Formula	Theory	Eb per molecule [kJ mol⁻¹]
system with formula (HF)(H₂O)₂	counterpoise-corrected MP2/CBS with CCSD(T) correction for pairs and strains	24.1
system with formula (HF)(H₂O)(C₂H₅OH)	counterpoise-corrected MP2/CBS with CCSD(T) correction for pairs and strains	26.0
system with formula (HF)₂(HCl)₃	counterpoise-corrected MP2/CBS with CCSD(T) correction for pairs and strains	15.8